Simulation summary

formula  space group  functional  remark  heat of formation [eV per atom]
ScIrCu₆  Fm-3m  vdW-DF-C09  doubtful: it includes the strain energy of another functional's geometry  -0.02
Cd₃Mg₃S₂Se₄  P-3m1  LDA  doubtful: it includes the strain energy of another functional's geometry  -0.87
SnPb5Si2  Amm2  PBEsol  -  0.37
Ba3Mg4O7  Immm  HSE06  doubtful: it includes the strain energy of another functional's geometry  -2.20
TiIrAl₃  P3m1  PBEsol  -  -0.48
ZrPt₂Cu  I4/mmm  rSCAN  doubtful: it includes the strain energy of another functional's geometry  -0.89
ordered Sn₀.₃₇₅Ge₀.₂₅Si₀.₃₇₅  Cm  LDA  -  0.11
Cd5HgTe6  P3m1  LDA  -  -0.33
MgZr2Al  P4/mmm  r²SCAN  -  -0.22
PdCuGa₂  Fm-3m  rSCAN  -  -0.30
Mg₃Zn₃S₅Se  P3m1  LDA  doubtful: it includes the strain energy of another functional's geometry  -1.15
PdAuIn2  P-3m1  PBEsol  -  -0.35
CaCd2ZnTe4  R3m  HSE06  -  -0.81
LiH₃N₃C₃O₃Cl  R3m  MACE-MPA-0 (machine-learned potential)  -  -1.00
YTi₂Rh₃  P4/mmm  LDA  -  -0.77
La₂MnFeO₆  R-3  r2SCAN+rVV10  -  -2.94
ordered Sn₂Se₁.₅S₁.₅  P2/m  HSE06+D3(BJ)  -  -0.47
ordered MgS₀.₂₅Se₀.₇₅  Cm  MACE-MPA-0 (machine-learned potential)  -  -1.30
Ac₂NTeI  C2/m  PBEsol  -  -1.57
Au₅GaSb  P4/mmm  vdW-DF2  -  -0.02
Cd5HgS4Te2  P3m1  vdW-DF3-opt1  -  -0.47
BaSrZnF₆  Imm2  GAM  doubtful: it includes the strain energy of another functional's geometry  -3.28
ordered In₀.₆₂₅Ga₀.₃₇₅As  R3m  BEEF-vdW  doubtful: it includes the strain energy of another functional's geometry  -0.23
Ag₂Sn  C2/c  PBEsol  -  -0.01